Computed values

- ilmenite cadmium metastannate (R-3): r²SCAN elongation of the equilibrium crystal shape 1, flatness of the crystal's equilibrium form 1.82, relative area of the most exposed facet family in the Wulff construction 24 %, mean surface energy of the equilibrium morphology 1.06 J m⁻², energy of formation of a 5 nm nanocrystal -1.529 eV/atom, sphericity Ψ of the equilibrium particle shape 0.895